{"formula": "Sr4PbTe4Se", "sg": "R3m", "xc": "HSE06+D3", "calculated min. direct gap [eV]": 2.53, "ρ [g/cm3]": 5.67, "decomposition energy (negative if stable) [meV/atom]": 21}